Relaxed structures from a DFT study of an O vacancy holding one H in amorphous In-Hf-Zn oxide (In:Hf:Zn = 3:1:2)

They can include metastable forms and reference structures, such as a clean host or a free molecule. Learned potentials proposed many of the starting structures, and made any amorphous part.

A periodic cell (HHf10In30O84Zn20, charge +1), relaxed in r2SCAN:
145
Lattice="12.2729 0 0 0 12.2729 0 0 0 12.2729" pbc="T T T"
H 6.688 6.965 0.138
Hf 8.635 10.526 0.147
O 8.448 4.311 0.152
O 6.447 2.417 0.374
Zn 8.357 1.965 0.674
In 1.891 0.591 0.823
In 6.466 4.587 0.848
O 12.119 10.074 0.837
Zn 10.125 6.922 0.859
O 2.286 7.919 0.935
O 3.182 2.328 0.999
O 6.423 6.698 1.038
Zn 2.889 4.458 1.093
Zn 1.777 9.757 1.123
Zn 4.274 7.575 1.186
O 10.512 2.597 1.279
O 9.484 8.712 1.275
O 5.143 0.063 1.575
O 5.21 9.191 1.624
O 9.788 11.647 1.603
In 12.221 3.73 1.94
O 4.688 4.252 1.863
O 10.755 5.409 1.913
Zn 11.084 0.807 2.022
In 5.085 2.111 1.992
In 7.483 8.347 2.003
O 7.463 10.65 1.966
Zn 9.254 4.111 2.074
O 2.403 11.25 2.089
O 0.631 1.509 2.166
O 1.569 4.931 2.433
In 10.935 9.701 2.497
O 8.031 1.618 2.582
In 1.516 6.997 2.739
Hf 5.513 10.761 2.736
O 7.359 4.433 2.889
O 3.714 6.755 2.908
O 11.801 7.857 3.098
O 8.724 6.947 3.307
Hf 8.54 12.06 3.287
Zn 4.164 4.924 3.575
Zn 1.571 2.037 3.742
O 10.444 0.538 3.937
In 10.635 6.181 3.884
O 6.442 8.355 3.902
O 5.679 2.306 3.98
O 9.421 10.169 4
O 0.026 3.274 4.092
In 2.077 10.772 4.126
O 9.542 3.791 4.222
O 2.035 8.529 4.245
O 12.26 10.271 4.217
Hf 7.638 2.887 4.3
O 3.067 3.412 4.268
O 4.198 10.282 4.29
O 6.882 11.321 4.293
In 7.211 6.165 4.421
In 4.261 8.032 4.457
O 2.479 0.649 4.714
O 0.494 6.211 4.7
O 5.236 5.859 4.926
In 10.777 2.296 5.178
In 1.458 4.494 5.223
O 8.246 1.19 5.256
In 4.16 1.939 5.335
Hf 0.181 8.28 5.329
In 7.804 9.346 5.255
In 10.766 11.196 5.431
O 10.599 7.291 5.689
O 7.214 4.094 6.038
O 5.062 0.334 6.301
O 7.606 7.389 6.265
O 11.704 0.58 6.383
O 2.091 10.831 6.434
In 7.188 12.039 6.413
O 1.222 2.787 6.453
O 4.225 8.33 6.527
In 4.264 10.521 6.491
In 1.504 0.63 6.643
O 8.957 10.711 6.572
O 2.962 5.191 6.689
O 6.342 10.025 6.723
In 5.221 4.838 6.75
O 11.55 9.731 6.788
O 1.211 7.882 6.96
O 10.196 2.848 7.182
O 4.529 2.938 7.259
In 9.364 6.943 7.277
Zn 6.051 8.073 7.546
Zn 8.419 3.681 7.554
In 2.976 7.074 7.765
In 2.366 3.564 8.011
Zn 10.943 1.207 8.081
In 1.05 9.697 8.08
O 2.646 1.311 8.241
O 5.221 6.314 8.177
In 4.776 0.998 8.344
Zn 11.204 4.036 8.404
O 9.454 5.236 8.4
In 10.065 10.158 8.392
O 6.857 0.126 8.494
O 4.264 11.19 8.5
O 0.639 4.763 8.615
O 9.379 8.239 8.888
O 9.853 12.149 8.853
Zn 6.067 10.629 9.171
O 2.637 8.752 9.257
O 6.416 8.771 9.354
O 1.041 11.414 9.416
O 11.987 1.95 9.525
O 7.998 3.119 9.461
O 11.769 9.375 9.554
O 2.829 6.175 9.656
Zn 1.423 1.069 9.795
In 8.302 0.802 9.853
O 2.328 3.33 10.081
Zn 10.993 7.734 10.18
In 3.06 10.811 10.181
O 5.292 1.478 10.333
In 5.022 6.249 10.316
Zn 7.949 7.903 10.289
O 7.246 6.04 10.4
O 10.904 4.178 10.536
Zn 6.481 3.042 10.6
Hf 0.961 4.833 10.645
Hf 8.957 4.955 10.559
O 0.359 6.863 10.774
O 4.962 10.643 11.043
Hf 2.163 7.602 11.067
O 10.087 10.485 11.108
O 2.769 0.516 11.193
O 5.138 4.306 11.212
Hf 12.077 10.739 11.187
In 3.76 2.547 11.27
O 9.745 6.733 11.254
Zn 5.485 8.816 11.324
O 9.394 1.667 11.371
Hf 11.287 2.27 11.409
O 1.717 9.724 11.413
O 7.54 11.923 11.484
O 12.242 0.428 11.868
Zn 5.655 12.234 11.898
O 2.335 5.616 11.965
O 7.419 8.913 11.962
O 0.536 3.457 12.162

A periodic cell (HHf10In30O84Zn20, charge +1), relaxed in HSE06:
145
Lattice="12.2729 0 0 0 12.2729 0 0 0 12.2729" pbc="T T T"
H 6.694 6.97 0.148
O 8.434 4.317 0.154
Hf 8.644 10.516 0.163
O 6.443 2.418 0.375
Zn 8.354 1.97 0.67
In 1.88 0.603 0.822
Zn 10.112 6.913 0.827
O 12.107 10.059 0.834
In 6.464 4.585 0.856
O 2.294 7.917 0.945
O 3.193 2.323 0.977
O 6.444 6.695 1.045
Zn 2.886 4.46 1.089
Zn 1.763 9.755 1.122
Zn 4.277 7.574 1.213
O 10.512 2.607 1.276
O 9.478 8.697 1.303
O 5.147 0.053 1.586
O 5.226 9.185 1.629
O 9.797 11.64 1.625
In 12.21 3.743 1.936
O 4.688 4.247 1.859
O 10.741 5.423 1.936
Zn 11.079 0.829 2.044
In 5.084 2.104 1.974
In 7.482 8.339 2.019
O 7.472 10.642 1.975
Zn 9.248 4.115 2.107
O 2.36 11.264 2.089
O 0.635 1.539 2.16
O 1.55 4.947 2.403
In 10.935 9.712 2.498
O 8.028 1.601 2.582
In 1.533 7 2.748
Hf 5.527 10.752 2.745
O 7.348 4.431 2.904
O 3.714 6.759 2.939
O 11.824 7.885 3.102
O 8.713 6.941 3.345
Hf 8.542 12.053 3.303
Zn 4.186 4.919 3.577
Zn 1.572 2.064 3.743
In 10.65 6.259 3.864
O 6.443 8.359 3.911
O 10.437 0.544 3.958
O 5.653 2.292 3.958
O 9.431 10.166 4.008
O 0.019 3.294 4.094
In 2.081 10.784 4.123
O 9.516 3.72 4.218
O 2.043 8.547 4.241
O 12.267 10.284 4.221
Hf 7.623 2.864 4.298
O 3.06 3.432 4.284
O 4.196 10.284 4.289
O 6.885 11.299 4.296
In 7.213 6.149 4.447
In 4.267 8.043 4.467
O 2.476 0.664 4.713
O 0.522 6.228 4.688
O 5.246 5.854 4.94
In 10.789 2.302 5.179
In 1.454 4.505 5.232
O 8.204 1.164 5.254
In 4.157 1.939 5.326
Hf 0.206 8.295 5.328
In 7.797 9.352 5.256
In 10.772 11.196 5.431
O 10.633 7.281 5.701
O 7.203 4.091 6.035
O 5.054 0.336 6.303
O 7.624 7.399 6.264
O 11.714 0.576 6.38
O 1.222 2.795 6.442
O 2.097 10.842 6.428
In 7.178 12.028 6.422
O 4.226 8.332 6.528
In 4.259 10.525 6.492
In 1.505 0.635 6.629
O 8.959 10.703 6.563
O 2.951 5.193 6.705
O 6.333 10.033 6.717
In 5.205 4.833 6.753
O 11.565 9.744 6.787
O 1.228 7.902 6.962
O 10.199 2.838 7.173
O 4.519 2.934 7.237
In 9.376 6.944 7.266
Zn 8.421 3.677 7.55
Zn 6.053 8.065 7.551
In 2.977 7.079 7.767
In 2.352 3.559 8.003
Zn 10.94 1.198 8.078
In 1.054 9.702 8.086
O 2.635 1.314 8.226
O 5.213 6.301 8.177
In 4.763 0.997 8.334
Zn 11.189 4.032 8.418
O 9.448 5.242 8.383
In 10.076 10.151 8.371
O 6.858 0.134 8.494
O 4.252 11.197 8.496
O 0.635 4.749 8.618
O 9.842 12.132 8.841
O 9.398 8.24 8.863
Zn 6.054 10.634 9.161
O 2.634 8.761 9.26
O 6.437 8.782 9.345
O 1.053 11.401 9.421
O 11.983 1.932 9.533
O 7.994 3.124 9.466
O 2.825 6.19 9.649
O 11.765 9.387 9.551
Zn 1.423 1.056 9.79
In 8.309 0.769 9.862
O 2.345 3.339 10.069
Zn 11.007 7.724 10.159
In 3.058 10.81 10.184
O 5.275 1.484 10.313
In 5.019 6.234 10.317
Zn 7.963 7.895 10.277
O 7.244 6.035 10.382
O 10.878 4.158 10.521
Hf 8.938 4.939 10.547
Zn 6.472 3.033 10.6
Hf 0.981 4.838 10.637
O 0.368 6.86 10.776
O 4.954 10.642 11.032
Hf 2.172 7.604 11.068
O 10.093 10.488 11.127
O 2.761 0.514 11.199
O 5.136 4.303 11.214
O 9.744 6.724 11.229
Hf 12.078 10.737 11.191
In 3.757 2.54 11.257
Zn 5.519 8.825 11.305
O 9.391 1.657 11.363
Hf 11.28 2.273 11.409
O 1.72 9.724 11.416
O 7.544 11.909 11.491
O 12.245 0.427 11.874
O 2.355 5.621 11.949
Zn 5.658 12.212 11.909
O 7.439 8.906 11.964
O 0.52 3.48 12.153

A periodic cell (HHf10In30O84Zn20, charge +1), relaxed in r2SCAN:
145
Lattice="12.2729 0 0 0 12.2729 0 0 0 12.2729" pbc="T T T"
O 8.359 4.458 0.063
Hf 8.713 10.585 0.152
O 6.412 2.497 0.321
Zn 8.217 1.717 0.571
In 1.909 0.565 0.832
In 6.39 4.74 0.797
O 12.167 10.028 0.828
Zn 10.185 6.924 0.859
O 2.379 7.837 0.931
O 3.247 2.264 1.011
Zn 1.841 9.686 1.141
O 9.555 8.746 1.184
O 10.514 2.602 1.255
Zn 2.845 4.237 1.274
Zn 4.358 7.445 1.419
O 5.088 9.267 1.395
O 5.2 0.048 1.611
O 6.237 6.671 1.622
O 9.816 11.662 1.596
In 7.524 8.341 1.812
Zn 9.186 4.035 1.867
O 4.698 4.219 1.929
O 10.671 5.38 1.931
O 7.476 10.604 1.933
Zn 11.096 0.826 2.026
In 5.21 2.107 2.014
In 12.16 3.739 1.952
O 0.644 1.533 2.14
O 2.37 11.226 2.093
O 1.488 4.952 2.378
O 7.991 1.591 2.518
In 10.952 9.682 2.494
Hf 5.531 10.68 2.727
O 7.423 4.356 2.825
In 1.45 6.996 2.758
O 3.584 6.703 3.071
O 11.746 7.807 3.094
O 8.71 7.088 3.274
Hf 8.533 12.075 3.29
Zn 4.127 4.883 3.64
Zn 1.547 2.022 3.748
O 6.321 8.533 3.76
O 10.457 0.552 3.922
In 10.516 6.108 3.921
In 6.966 6.261 3.87
O 5.697 2.362 4.017
O 9.42 10.183 3.969
O 0.019 3.258 4.103
In 2.038 10.777 4.133
O 12.228 10.254 4.218
Hf 7.669 2.925 4.346
O 3.012 3.398 4.277
O 9.552 3.854 4.337
O 1.972 8.548 4.256
O 4.156 10.282 4.262
O 6.871 11.338 4.26
In 4.166 8.054 4.52
O 2.471 0.648 4.722
O 0.456 6.189 4.714
O 5.269 5.834 4.919
O 8.272 1.152 5.189
In 10.774 2.286 5.194
In 7.791 9.315 5.167
In 4.164 1.946 5.328
In 1.419 4.487 5.269
Hf 0.131 8.242 5.35
In 10.748 11.189 5.426
O 10.554 7.276 5.689
O 7.163 3.893 6.124
O 7.533 7.422 6.177
O 5.081 0.35 6.291
O 11.71 0.556 6.382
O 2.091 10.837 6.44
In 7.209 12.019 6.398
O 1.199 2.782 6.495
In 4.265 10.554 6.464
O 8.954 10.681 6.548
O 4.183 8.356 6.556
In 1.506 0.633 6.653
O 2.965 5.182 6.681
O 6.326 10.04 6.657
In 5.293 4.832 6.752
O 11.557 9.732 6.802
O 1.198 7.861 6.971
O 10.197 2.788 7.201
In 9.239 6.944 7.237
O 4.51 2.946 7.258
Zn 6.058 8.076 7.443
Zn 8.429 3.634 7.564
In 2.964 7.035 7.787
In 2.42 3.541 8.011
Zn 10.976 1.175 8.099
In 1.068 9.691 8.069
O 5.135 6.329 8.162
In 4.812 1 8.334
O 2.666 1.295 8.252
Zn 11.198 4.039 8.327
O 9.49 5.22 8.325
In 10.077 10.146 8.385
O 6.873 0.087 8.499
O 4.278 11.192 8.478
O 0.633 4.74 8.584
O 9.827 12.142 8.825
O 9.434 8.227 8.865
Zn 6.061 10.55 9.13
O 6.45 8.703 9.259
O 2.661 8.757 9.263
O 1.064 11.394 9.43
O 12.021 1.929 9.534
O 7.99 3.119 9.455
O 11.827 9.333 9.591
O 2.633 6.182 9.693
In 8.304 0.853 9.827
Zn 1.446 1.052 9.802
O 2.373 3.363 10.091
O 7.366 6.079 10.149
Zn 11.053 7.719 10.216
In 3.107 10.828 10.167
O 5.33 1.537 10.3
In 5.298 6.558 10.276
Zn 8.003 7.972 10.264
O 10.963 4.204 10.489
Hf 9.004 4.978 10.503
Zn 6.461 3.169 10.581
Hf 0.939 4.855 10.565
O 0.407 6.833 11.022
O 5.046 10.697 10.988
Hf 2.214 7.661 11.056
O 10.123 10.555 11.07
O 2.8 0.513 11.195
O 5.132 4.472 11.189
O 9.794 6.737 11.247
Hf 12.118 10.733 11.197
O 9.413 1.756 11.333
In 3.793 2.529 11.277
Hf 11.321 2.288 11.407
O 1.803 9.741 11.434
H 3.396 5.213 11.452
O 7.613 12.108 11.636
Zn 5.489 8.945 11.657
O 12.266 0.427 11.874
O 7.473 8.982 11.915
Zn 5.673 12.258 11.921
O 2.615 5.436 11.991
O 0.55 3.517 12.15

A periodic cell (HHf10In30O84Zn20, charge +1), relaxed in HSE06:
145
Lattice="12.2729 0 0 0 12.2729 0 0 0 12.2729" pbc="T T T"
O 8.352 4.464 0.073
Hf 8.732 10.578 0.17
O 6.403 2.481 0.323
Zn 8.203 1.692 0.572
In 1.893 0.576 0.834
In 6.387 4.724 0.791
Zn 10.176 6.917 0.825
O 12.156 10.021 0.826
O 2.379 7.837 0.938
O 3.249 2.264 0.989
Zn 1.827 9.689 1.137
O 9.554 8.737 1.21
O 10.525 2.617 1.256
Zn 2.845 4.242 1.255
Zn 4.365 7.45 1.427
O 5.119 9.258 1.394
O 5.202 0.039 1.628
O 6.257 6.66 1.625
O 9.826 11.657 1.618
In 7.518 8.35 1.817
Zn 9.184 4.03 1.902
O 4.694 4.218 1.921
O 7.484 10.598 1.943
In 5.192 2.102 1.998
In 12.157 3.755 1.951
O 10.662 5.397 1.951
Zn 11.088 0.85 2.052
O 0.648 1.555 2.143
O 2.337 11.239 2.092
O 1.481 4.966 2.347
O 8 1.571 2.523
In 10.957 9.692 2.498
Hf 5.543 10.668 2.739
O 7.402 4.341 2.827
In 1.473 6.995 2.768
O 3.599 6.718 3.091
O 11.77 7.83 3.102
O 8.684 7.096 3.3
Hf 8.536 12.064 3.311
Zn 4.133 4.881 3.639
Zn 1.546 2.047 3.755
In 6.936 6.239 3.804
O 6.313 8.534 3.768
O 10.452 0.555 3.946
In 10.523 6.196 3.891
O 5.67 2.338 3.992
O 9.431 10.176 3.98
O 0.014 3.281 4.106
In 2.044 10.791 4.131
O 1.984 8.567 4.247
O 12.237 10.265 4.221
Hf 7.651 2.894 4.349
O 3.007 3.415 4.29
O 9.522 3.776 4.307
O 4.153 10.288 4.265
O 6.874 11.308 4.267
In 4.17 8.072 4.528
O 2.468 0.661 4.724
O 0.502 6.209 4.701
O 5.295 5.813 4.919
O 8.233 1.121 5.188
In 10.781 2.294 5.189
In 7.781 9.32 5.174
In 4.161 1.947 5.322
In 1.42 4.498 5.28
Hf 0.161 8.252 5.347
In 10.756 11.187 5.428
O 10.591 7.252 5.698
O 7.146 3.859 6.134
O 7.563 7.471 6.221
O 5.072 0.355 6.295
O 11.721 0.552 6.381
O 2.096 10.847 6.438
In 7.2 12.011 6.411
O 1.206 2.789 6.483
In 4.261 10.559 6.471
O 8.959 10.685 6.542
In 1.508 0.638 6.642
O 4.19 8.357 6.556
In 5.29 4.825 6.749
O 2.959 5.187 6.695
O 6.315 10.058 6.665
O 11.568 9.735 6.799
O 1.221 7.881 6.972
O 10.2 2.783 7.188
O 4.492 2.947 7.238
In 9.261 6.947 7.232
Zn 6.069 8.079 7.462
Zn 8.428 3.625 7.566
In 2.973 7.039 7.789
In 2.412 3.539 8.001
Zn 10.969 1.168 8.093
In 1.073 9.695 8.072
O 2.652 1.298 8.241
O 5.136 6.315 8.161
In 4.797 1.002 8.322
Zn 11.181 4.035 8.343
O 9.478 5.225 8.317
In 10.085 10.143 8.364
O 6.874 0.104 8.502
O 4.265 11.203 8.48
O 0.626 4.725 8.583
O 9.824 12.126 8.825
O 9.448 8.233 8.851
Zn 6.05 10.565 9.125
O 6.454 8.721 9.276
O 2.66 8.763 9.267
O 1.075 11.382 9.433
O 12.009 1.915 9.542
O 7.993 3.116 9.468
O 11.822 9.349 9.583
O 2.623 6.193 9.683
In 8.314 0.831 9.836
Zn 1.437 1.04 9.793
O 2.385 3.376 10.077
O 7.363 6.077 10.15
Zn 11.063 7.714 10.192
In 3.103 10.83 10.171
O 5.303 1.553 10.274
In 5.301 6.533 10.275
Zn 8.01 7.967 10.253
O 10.944 4.189 10.481
Hf 8.988 4.965 10.501
Zn 6.448 3.153 10.579
Hf 0.947 4.858 10.554
O 0.412 6.832 11.013
O 5.032 10.704 10.987
Hf 2.218 7.662 11.054
O 10.132 10.556 11.09
O 2.784 0.51 11.201
O 5.136 4.47 11.198
O 9.796 6.729 11.224
Hf 12.121 10.733 11.198
O 9.412 1.74 11.338
In 3.775 2.511 11.26
Hf 11.315 2.29 11.411
H 3.399 5.211 11.435
O 1.803 9.738 11.434
Zn 5.521 8.957 11.637
O 7.619 12.093 11.641
O 12.27 0.427 11.879
O 7.497 8.979 11.925
Zn 5.683 12.231 11.948
O 2.623 5.439 11.971
O 0.539 3.532 12.141
